Calculated properties

1. clean m-HfO2(-111), surface Hf atom (bonded to 6 O, and to S of the adsorbate; 1.1 Å below the adsorbate-free surface's top heavy atom) beside intact adsorbed MeSH, 0.76 nm⁻² coverage: PBEsol ΔSCF on r²SCAN+rVV10 geometries (remark: its lab check passed, but had no case like this; at best metastable, as a reacted form is lower; less sure for a transition metal in a compound) Hf 4f7/2 BE shift from the substrate signal 0.14 eV